Computed values

With r²SCAN, we obtain for an O atom (bonded to 1 In and 2 Ga; 3.73 Å from the defect) at interstitial H (charge +1; as a hydroxyl; nearest metals Ga at 2.4 Å, Zn at 2.4 Å, In at 3.1 Å, Ga at 3.3 Å and Ga at 3.3 Å) in amorphous InGaZnO4 of low density (5.24 g/cm³) (remark: such values missed their lab check; a learned potential made the glass) a ¹⁷O quadrupole coupling C_Q (eQV_zz/h) of 5.60 MHz and a quadrupolar asymmetry parameter η_Q of 0.39.